Calculated properties

1. strontium bismuth oxide (Sr2Bi2O5) (space group #46): DFT-r2SCAN conduction-band density-of-states effective mass 1.6 m_0, effective density of states at the conduction band edge at 300 K 5e+19 per cm³, energy of the next conduction band above the lowest one 0.40 eV, effective mass of holes 0.54 m_0, m*_DOS,h 0.54 m_0, effective density of states in the valence band at 300 K 9.8e+18 per cm³
2. AcHF4 (space group #63): DFT-r2SCAN Bader partial charge averaged over Ac sites 2.52 e, Bader partial charge averaged over H sites 0.75 e, Bader partial charge averaged over F sites -0.82 e
3. Nb4GeC2Sb (space group #187): DFT-r2SCAN density of states at the Fermi level with spin-orbit coupling 0.55 per eV per atom
4. CaMn2O(PO4)2 (space group #62): DFT-HSE06 maximum absolute local magnetic moment on Mn (atomic-sphere integration) 3.46 Bohr magnetons
5. BaSrPd3P3 (space group Immm): DFT-r2SCAN principal EFG component V_zz at the Ba site 5.24 ×10²¹ V/m², (V_xx − V_yy)/V_zz at the Ba site 0.06, magnitude of C_Q(Ba) 29.9 MHz, highest Ba NQR frequency 14.9 MHz, principal EFG component V_zz at the Sr site 1.85 ×10²¹ V/m², (V_xx − V_yy)/V_zz at the Sr site 0.50
6. Ac3Nb2N5S2 (space group #139): DFT-r2SCAN formation energy per atom -1.78 eV atom⁻¹
7. Co-In compound Co4In (space group #87): DFT-r2SCAN maximum ρλ over the transport axes 10.2 ×10⁻¹⁶ Ω m², current spin polarization 79 %
8. Ba-Pt-Au compound Ba6PtAu (space group #163): DFT-r2SCAN shortest Ba–Pt distance 3.15 Å, shortest Ba–Au distance 3.30 Å